Simulation summary

monoclinic P21/c HfO2 co-doped with Y (6.25%) and Ta (6.25%) on the cation sublattice, relaxed lattice parameters and positions (zero stress), one Hf28Y2Ta2O64 SQS, no configurational averaging by HSE06 on r2SCAN+rVV10 geometries (remark: not checked against measurements) -> computed band gap Eg (counting any defect levels) 5.24 eV
(Y,Si):ZrO2, tetragonal P42/nmc, 12.5% Y plus 6.25% Si cation-site substitution with compensating vacancies on 3.12% of O sites, relaxed lattice parameters and positions (zero stress), one Zr26Y4Si2O62 SQS, no configurational averaging by DFT-r2SCAN (remark: not checked against measurements; the tetragonal cell has distorted in this method) -> computed band gap Eg (counting any defect levels) 4.44 eV
wurtzite ZnO with Li on 8.33% of the cation sites and In on 8.33% of the cation sites, stress-free, one quasi-random Zn40Li4In4O48 cell, lowest unconstrained path found for polarization reversal in 48 formula units by HSE06 on r2SCAN+rVV10 geometries -> computed band gap Eg (at the transition state) 2.21 eV
Ti-doped Pbcn HfO2 (12.5 cat.% Ti), relaxed lattice parameters and positions (zero stress), one Hf28Ti4O64 SQS, no configurational averaging by HSE06 on r2SCAN+rVV10 geometries (remark: not checked against measurements) -> computed band gap Eg (counting any defect levels) 5.03 eV
rutile TiO2 with 1 Gd for Ti and 1 Ta for Ti in 8 formula units, lowest arrangement found, stress-free, space group P1 by HSE06 on r2SCAN+rVV10 geometries (remark: not checked against measurements; 4f levels left out) -> computed band gap Eg 3.65 eV
perovskite SrTiO3 with 1 La for Sr and 1 Al for Ti in 4 formula units, lowest arrangement found, (001) film clamped to the lattice of SrMoO3, space group P1 by HSE06 on r2SCAN+rVV10 geometries (remark: not checked against measurements; for one orientation of the dopants) -> computed band gap Eg 3.64 eV
α-PbO2-type TiO2 with 1 S substituted for O per 8 formula units, P1, zero stress by HSE06 on r2SCAN+rVV10 geometries (remark: not checked against measurements; functionals give different forms of the α-PbO2-type cell; the α-PbO2-type cell's phonons weren't tested) -> computed band gap Eg 3.16 eV
TiO2 in the rutile structure with La on 2 of the Ti sites and 1 O site left vacant in 8 formula units, lowest-energy arrangement considered, (101) film with in-plane lattice parameters fixed to those of SnO2, SG P1 by DD-PBE0 on r2SCAN+rVV10 geometries (remark: not checked against measurements; the rutile cell is probably only metastable; the rutile cell is partly reconstructed; for one orientation of the dopants) -> computed band gap Eg 4.63 eV
5-layer stack of WS2 in AbA BcB CbC AcA CbC stacking, stacking listed bottom to top, anions in uppercase by HSE06 on r2SCAN+rVV10 geometries (remark: not checked against measurements) -> computed band gap Eg 1.69 eV
TiO2 in the rutile structure, (101) epitaxial film at a biaxial misfit strain of 0%, P42/mnm phase by DD-PBE0 on r2SCAN+rVV10 geometries (remark: not checked against measurements) -> computed band gap Eg 3.00 eV
barium-doped HfO2, antipolar orthorhombic phase (Pbca), 3.12% of cation sites doped, 1.56% of oxygen sites vacant as compensation, +2% biaxial strain relative to the polar phase's (001) plane, lowest-energy orientation for this phase, one Hf31BaO63 SQS cell by DFT-r2SCAN (remark: not checked against measurements) -> computed band gap Eg (counting any defect levels) 4.64 eV
polar orthorhombic (Pca21) Hf0.5Zr0.5O2 with V on 6.25% of the cation sites and N on 3.12% of the anion sites, zero stress, single Hf15Zr15V2O62N2 SQS, lowest-energy unconstrained switching path found, 32 f.u. reversed by HSE06 on r2SCAN+rVV10 geometries -> computed band gap Eg (at the transition state) 3.90 eV